Calculated properties

| crystal | symmetry | case | functional | remark | result |
|---|---|---|---|---|---|
| (010) FePt$_{3}$Ga surface | C2/c, monoclinic | 14.5 Å thick layer | GGA-PBEsol | - | work function Φ 5.34 eV |
| Ba$_{3}$Be$_{3}$As$_{2}$PH$_{3}$ | R3, rhombohedral | - | r²SCAN | - | G$_{VRH}$ 43.78 GPa; Hill-averaged Young's modulus 105.1 GPa; E$_{mix}$ (ref. BaBePH and BaBeAsH, both P3m1) -0.214 meV per atom; ν$_{H}$ 0.201; longitudinal sound velocity v$_{l}$ (polycrystalline) 4.961 km/s; polycrystalline shear wave velocity 3.036 km/s |
| Ta$_{4}$Ru$_{5}$Co | C2/m, monoclinic | - | r²SCAN | - | DOS within ~0.4 eV of E$_{F}$ 0.516 states/eV per atom |
| La2RhCo3As4 | P-4m2 | - | OFR2 | doubtful: it includes the strain energy of another functional's geometry | formation enthalpy -0.87 eV per atom |
| Co$_{21}$B$_{6}$Sn$_{2}$ | Fm$\bar{3}$m, cubic | Pt substituting for Co (12-fold site), 1 out of 21 | PET-OMat-S (machine-learned potential) | - | energy of substitution 0.13 eV |
| (010) anticotunnite Li$_{2}$O surface | - | 9.3 Å thick layer | PET-OMAD-S (machine-learned potential) | - | surface energy per unit area 0.82 J/m2 |
| Sc$_{2}$CoAl$_{3}$ | P6$_{3}$/mmc, hexagonal | - | MACE-MPA-0 (machine-learned potential) | - | formation enthalpy -0.55 eV per atom |
| Pd3Au4 | Immm | (010) surface, 3.9 Å film | MACE-MPA-0 (machine-learned potential) | - | surface energy per unit area 1.23 J/m2 |
| (001) Mg$_{4}$CuGa surface | C2/c, monoclinic | 9.5 Å thick layer | optB86b-vdW | doubtful: it includes the strain energy of another functional's geometry | surface energy per unit area 0.96 J/m2 |
| Cs$_{2}$BrClF$_{2}$ | I4mm, tetragonal | neutral antisite Cl on the Br sublattice, 30-atom supercell, elemental reference states | SevenNet-l3i5+D3(BJ) (machine-learned potential) | - | ΔE$_{f}$ 0.29 eV |
| KInGe$_{2}$O$_{6}$ | C2/c, monoclinic | S substituting for O (site 2 of 3), 1 out of 24 | r2SCAN+D3(BJ)-ATM | - | energy of substitution 3.10 eV |
| (110) KAg$_{3}$Te$_{2}$ surface | C2/m, monoclinic | 8.6 Å thick layer | GGA-PBEsol | - | ionisation energy 3.97 eV |
| Y$_{2}$HfP$_{3}$ | P$\bar{3}$m1, trigonal | Sr substituting for Y, 1 out of 8 | HSE | - | DOS within ~0.4 eV of E$_{F}$ 0.177 states/eV per atom |
| ordered MgAl$_{0.5}$Ga$_{1.5}$O$_{4}$ | R$\bar{3}$m, rhombohedral | - | GGA-PBEsol | - | volume 10.2 Å³/atom |
| (010) ZrGeO$_{4}$ surface | P2$_{1}$/c, monoclinic | 4.7 Å thick layer | r2SCAN+rVV10 | - | ionisation energy 7.82 eV |
| ScInGaAlO$_{6}$ | R3, rhombohedral | - | MS0 | - | average electron effective mass 0.34 m0 |